Computed values

ωB97X-D3(BJ) run on gas-phase insertion reaction of SiHCl with ScCl3 giving Sc(SiHCl2)Cl2 (remark: a species has a lower isomer; the bond is only partly broken in the product) finished: Sc-Cl distance (broken bond, in the product) = 2.47 Å, Sc-Cl Mayer bond order (broken bond, in the product) = 0.56, Sc-Si distance (new bond in the product) = 2.62 Å, Sc-Si Mayer bond order (new bond in the product) = 0.72, Si-Cl distance (new bond in the product) = 2.28 Å, Si-Cl Mayer bond order (new bond in the product) = 0.70